{"formula": "ordered Hg₀.₄Zn₀.₆Te", "sg": "R3m", "xc": "Stillinger-Weber (force field)", "bulk modulus B0 [GPa]": 49}